Computed values

crystal & space group & system & observed & functional & remark & result \\
\hline
orthorhombic HfZrTiSiO$_{8}$ & Imm2 & - & - & MACE-MPA-0 (machine-learned potential) & - & arithmetic mean of the Voigt and Reuss shear moduli 94.66 GPa; Young's modulus (Voigt–Reuss–Hill average) 244.7 GPa; highest phonon frequency at q = 0 for the cell used in the calculation 800.8 cm⁻¹; Poisson's ratio (Voigt–Reuss–Hill average) 0.292; speed of sound (longitudinal, polycrystalline) 7.404 km/s; shear sound speed (polycrystalline) 4.010 km/s \\
hcp Cd & - & - & a = 2.98, c = 5.63 Å (hcp, 298 K), density 8.64 g/cm³ (hcp, 293 K) & PBEsol & - & lattice constant a 2.959 angstrom; c-axis length 5.541 angstrom; ρ 8.887 g cm⁻³; mean nearest-neighbour (NN) spacing 2.959 angstrom; mean separation ⟨d⟩ between cadmium and its 12 closest neighbors 3.107 angstrom \\
rhombohedral ordered In$_{0.5}$Al$_{0.5}$P$_{0.5}$As$_{0.5}$ & R3m & neutral vacancy on the In sublattice (V$_{\mathrm{In}}$), 28-atom simulation cell, with respect to the elemental phases & - & PBE & - & E$_{f}$ 2.7 eV \\
trigonal RuCo$_{2}$ & P$\bar{3}$m1 & (0001) facet, 6.1 Å slab & - & PBEsol & not the ground state & surface energy per unit area 2.7 J/m^2 \\
orthorhombic ordered NbAs$_{0.5}$P$_{0.5}$ & Imm2 & - & - & optB88-vdW & doubtful & D(E) averaged from about 0.2 eV below to about 0.2 eV above E$_{F}$ 0.179 states/eV per atom; average band velocity magnitude at E$_{F}$ 3.116 10⁵ m/s \\
rhombohedral ordered Sc$_{0.75}$In$_{0.25}$N & R$\bar{3}$m & neutral vacancy on the In sublattice (V$_{\mathrm{In}}$), 32 atoms per supercell & - & r2SCAN & - & theoretical largest E$_{g}$ near the Fermi energy 1.332 eV; theoretical electronic gap between occupied and empty levels 0.000 eV \\
hexagonal Co$_{2}$PBr & P$\bar{6}$m2 & (11$\bar{2}$0) facet, 6.5 Å slab & - & PBE & - & D(E) averaged from about 0.2 eV below to about 0.2 eV above E$_{F}$ 0.980 states/eV per atom \\
B-Ta$_{2}$O$_{5}$ & C2/c & N on the O site (N$_{\mathrm{O}}$) (site 2 of 3), x_N = 5% & - & PBEsol & - & lattice constant a 12.92 angstrom; lattice parameter b 4.873 angstrom; c-axis length 5.526 angstrom; average distance from the dopant site to its 2 nearest neighbors 1.964 angstrom; change in average atomic volume 0.702 % \\
rhombohedral ordered In$_{0.5}$Al$_{0.5}$P$_{0.5}$Sb$_{0.5}$ & R3m & (11$\bar{2}$0) facet, 8.5 Å slab & - & PBEsol & - & electron affinity (EA) 4.1 eV \\
B31 NiSi & - & (0 0 1) facet, 8.2 Å slab & - & LDA & - & mean nearest-neighbour (NN) spacing 2.238 angstrom; film thickness t from the outermost nuclear positions 6.712 angstrom; minimum nearest-neighbour distance 2.202 angstrom \\
tetragonal Ag$_{4}$WO$_{4}$ & I4/mmm & - & - & HSE06@PBE & - & theoretical electronic band gap 1.2 eV \\
Na$_{2}$ReIBr$_{5}$ & - & two-dimensional structure & - & HSE06 & - & ionisation energy 7.3 eV \\
cubic ordered Si$_{0.125}$Ge$_{0.875}$ & P$\bar{4}$3m & - & - & SCAN & - & highest phonon frequency at q = 0 for the cell used in the calculation 387.1 cm⁻¹; ΔH$_{mix}$ from the Fd$\bar{3}$m end members Ge and Si 9.751 meV atom⁻¹ \\
monoclinic NiFe & C2/m & (1 0 0) facet, 12.4 Å slab & - & PBE & - & surface energy per unit area 2.0 J/m^2 \\
ordered Zr$_{0.5}$Ti$_{0.5}$Si & - & (010)-oriented slab, thickness ≈ 14 Å, indices referred to the ordered cell, Ta substituted for the outermost Zr & - & r2SCAN & - & electron work function 3.5 eV \\
B2 NiMn & - & (1 1 0) facet, 6.2 Å slab & - & PBE & - & electron work function 4.6 eV \\